## amorphous In-Ga-Zn oxide (In:Ga:Zn = 2:3:1), O atom (bonded to 2 In and 2 Ga at 1.88 to 2.26 Å), defect-free, quenched sample 3
r2SCAN meta-GGA results
remark: such values missed their lab check; a learned potential made the glass
electric quadrupole coupling constant C_Q of the O-17 nucleus: 3.01 MHz
quadrupolar asymmetry: 0.64

## substitutional Ta on the S site in freestanding 2H-MoS₂ monolayer
rev-vdW-DF2 results
q at EF = E_VBM + Eg/2: 1 e

## gas-phase reaction TaBr₄Cl + HCl → TaBr₃Cl₂ + HBr
ωB97M-V//ωB97X-D3(BJ) results
remark: this method missed its lab check on activation energies
activation enthalpy at 298 K relative to the separated reactants on the singlet surface: 16.5 kJ/mol

## nitrogen vacancy with an added hydrogen atom near the interface of SiO₂ deposited on the polar faces of Al₀.₂₅Ga₀.₇₅N, 1.3 Å from interface 1 on the Al₀.₂₅Ga₀.₇₅N side, metal-face Al₀.₂₅Ga₀.₇₅N(0001) in contact with SiO₂
r2SCAN meta-GGA results
remark: one site in one model; the passivant doesn't stay bonded at the defect; the defect moves or rebonds away from this site; its depth differs with its charge; this method missed its lab check
r(O-H) at charge +2: 0.980 Å
harmonic O-H bond-stretching frequency, q = +2: 3500 cm⁻¹
O-H stretching-mode wavenumber including anharmonicity, charge state +2: 3287 cm⁻¹
harmonic O–²H stretching frequency, charge state +2: 2548 cm⁻¹
O-D local vibrational mode (LVM) frequency with anharmonic correction, charge state +2: 2435 cm⁻¹

## bixbyite indium oxide, Ni_{In}, In(S₆) site, -1 charge state, 2 unpaired electrons, without free-carrier scattering, defect density 1×10^20 cm^-3
HSE06 (partly with r2SCAN force constants) + T-matrix and Boltzmann transport results
remark: the same calculation in r2SCAN missed its lab check on dopants that give free carriers; leaves out scattering by the defect's spin or reorientation
mean phonon-defect scattering rate τ⁻¹ at 0.5 THz from the mass perturbation VM alone: 0.0035 ns⁻¹
mean phonon-defect scattering rate τ⁻¹ at 1 THz from the mass perturbation VM alone: 0.053 ns⁻¹
mean phonon-defect scattering rate τ⁻¹ at 1.5 THz from the mass perturbation VM alone: 0.27 ns⁻¹
mean phonon-defect scattering rate τ⁻¹ at 2 THz from the mass perturbation VM alone: 0.90 ns⁻¹
mean phonon-defect scattering rate τ⁻¹ at 3 THz from the mass perturbation VM alone: 9.0 ns⁻¹
mean phonon-defect scattering rate τ⁻¹ at 4 THz from the mass perturbation VM alone: 22 ns⁻¹

## Al(acac)I adsorbed on Al/Cu-terminated η2-CuAl(001) (axes b < c < a), acac: acetylacetonate
optB88-vdW//rev-vdW-DF2 results
remark: the same calculation in rev-vdW-DF2 missed its lab check
E_f [Al(s)/CH₄(g)/H₂O(g)/HI(g)/H₂(g) references]: -0.24 eV

## 4H-silicon carbide, (Mg_{Si}–Fᵢ) defect complex, Si(h) site, total magnetization 1 μ_B (q = -2) and 0 μ_B (q = -3)
HISS results
remark: one charge is never the lowest (negative U); the pair isn't bound at some charges; such values missed their lab check
structural relaxation energy of the q = -2 state from the atomic positions of the q = -3 state: 0.70 eV
mean number of phonons emitted (Huang–Rhys factor) on relaxing in charge state -2 from the charge -3 geometry: 14
effective vibrational energy ħΩ of the charge -2 state along the -2/-3 configuration coordinate: 48 meV
structural relaxation energy of the q = -3 state from the atomic positions of the q = -2 state: 0.84 eV
mean number of phonons emitted (Huang–Rhys factor) on relaxing in charge state -3 from the charge -2 geometry: 13
effective vibrational energy ħΩ of the charge -3 state along the -2/-3 configuration coordinate: 59 meV

## uncovered monoclinic WO₃(001), reaction H2O → OH* + H* (dissociative adsorption), periodic surface cell, 1.08 nm²
RPBE//r2SCAN+rVV10 results
remark: not checked against measurements
pre-reaction adsorption energy, negative when bound: -0.38 eV
E_rxn (product vs. separated reactants): 0.95 eV
E(product, best site found) − E(separated reactants): 0.82 eV

## Cl dopant at the O site of amorphous Ga-Zn-O with cation ratio Ga:Zn = 5:1
HSE06 (relaxed in HSE06) results
remark: a learned potential made the glass; not checked against measurements; the sites that gave a value needn't be typical
standard deviation across sites of the reaction energy ΔE for V_O (q = +2) + ½Cl₂ → filled vacancy (q = +1) at EF = E_CBM: 0.71 eV

## amorphous ternary oxide containing indium and gallium in a mole ratio of 2 to 1, In atom (bonded to 5 O; 3.61 Å from the defect) at an O vacancy (charge 0; the missing O was bonded to 1 In and 2 Ga; nearest metals In at 1.8 Å, Ga at 1.8 Å, Ga at 2.7 Å, Ga at 3.0 Å and In at 3.6 Å)
r2SCAN meta-GGA results
remark: such values missed their lab check, which had only other elements; a learned potential made the glass; the structure isn't a minimum in HSE06; it may ionize in a larger cell
indium-115 quadrupolar coupling C_Q: -322 MHz
quadrupolar asymmetry: 0.89

## homogeneous gas reaction in which WOF₄ and Al(C₂H₅)₃ swap ligands to yield WO(C₂H₅)F₃ and Al(C₂H₅)₂F
r2SCAN-D4//ωB97X-D3(BJ) results
remark: not checked against measurements
298 K enthalpy of the transition structure for elementary step 1 of 2 on the singlet PES relative to infinitely separated reactants: -38.7 kJ/mol

## β-gallium oxide (#12), (Fe_{Ga}–Mg_{Ga}) defect complex, charge 0, spin 2, on the Ga site with 6 O at a mean 2.00 Å and the Ga site with 6 O at a mean 2.00 Å, about C1 symmetry, nucleus: O with 2 Ga at 1.83 to 1.84 Å and 1 Fe at 1.97 Å, 1.97 Å from the atom with the most spin
HSE06 hybrid DFT results
Fermi contact hyperfine coupling a_iso of ¹⁷O: -24.0 MHz
axial component of the ¹⁷O hyperfine tensor, (A∥ − A_iso)/2: -3.11 MHz
eQV_zz/h at the ¹⁷O nucleus: 5.93 MHz
η_EFG: 0.05
integrated spin magnetization in the atom's Voronoi volume: 0.134 electrons
PAW-sphere s spin population of the atom: 0.012 electrons

## gaseous Rh(CH3S)Cl2
r2SCAN-D4//ωB97X-D3(BJ) results
remark: the singlet is spin-contaminated, so the true gap may be twice this
singlet–triplet gap (ES − ET): 17.8 kJ/mol

## bare β-Mo₂N(001), ordered monolayer of the amine C4H11N (R-NH2 → RNH2*, R = butyl)
optB88-vdW on rev-vdW-DF2 geometries results
remark: not checked against measurements; r2SCAN+rVV10's magnetism here may be an artefact; the uncoated surface has a lower, rebuilt form; a small difference, which magnifies errors
differential reaction energy per molecule from 3.69 to 5.54 molecules/nm² (negative = favorable): -1.3 eV

## Ta₂AlC (#194), Mn diffusing interstitially
r2SCAN meta-GGA results
remark: not checked against measurements
activation energy for migration within the (001) plane: 0.26 eV
Em (3D), upper bound: 6.54 eV
solution energy at the highest saddle point, relative to bulk Mn: 2.22 eV

## isolated slab with 6 metal-atom layers built from bulk ferroelectric Pca21 ZrO₂ in the (100) orientation, spontaneous polarization along c, 1×2 cell, bare surfaces, co-doped with 1 Y (on Zr) and 1 H (interstitial) per 51 Å², dopants in the subsurface (second) cation plane
r2SCAN+rVV10 results
remark: not checked against measurements; the doped film is only metastable; includes a move of the H to the surface
mean Δ bond vector, doped vs undoped, in cation layer 1 from the dopant-side face: 0.19 Å
mean Δ bond vector, doped vs undoped, in cation layer 2 from the dopant-side face: 0.12 Å
mean Δ bond vector, doped vs undoped, in cation layer 3 from the dopant-side face: 0.04 Å
mean Δ bond vector, doped vs undoped, in cation layer 4 from the dopant-side face: 0.01 Å
mean Δ bond vector, doped vs undoped, in cation layer 5 from the dopant-side face: 0.00 Å
mean Δ bond vector, doped vs undoped, in cation layer 6 from the dopant-side face: 0.00 Å